At the r2SCAN+rVV10 level, Bi3Pd4SnSr2 (space group P-4m2) shows a nearest-neighbour bond length d(Pd–Bi) of 2.69 Å, a nearest-neighbour bond length d(Pd–Sn) of 2.74 Å and a nearest-neighbour bond length d(Sr–Pd) of 3.54 Å. According to DFT-r2SCAN, Sc6BS5 (space group C2/m) has a nearest-neighbour bond length d(Sc–B) of 2.39 Å and a nearest-neighbour bond length d(Sc–S) of 2.59 Å.